Calculations on an adlayer of dmap on Al/Cu-terminated η2-CuAl(001) (axes b < c < a) (1.48 nm² cell, dmap: 1-dimethylamino-2-propoxide) with RPBE//rev-vdW-DF2 (remark: not checked against measurements) yield a ΔEf per adsorbate at θ = 0.7 nm⁻² (ref. CH₄(g), H₂O(g), NH₃(g), H₂(g)) of 4.64 eV, a ΔEf per adsorbate at θ = 1.4 nm⁻² (ref. CH₄(g), H₂O(g), NH₃(g), H₂(g)) of 4.68 eV, a ΔEf per adsorbate at θ = 2.0 nm⁻² (ref. CH₄(g), H₂O(g), NH₃(g), H₂(g)) of 4.92 eV, a ΔEf per adsorbate at θ = 2.7 nm⁻² (ref. CH₄(g), H₂O(g), NH₃(g), H₂(g)) of 5.30 eV and a ΔEf per adsorbate at θ = 4.1 nm⁻² (ref. CH₄(g), H₂O(g), NH₃(g), H₂(g)) of 5.67 eV.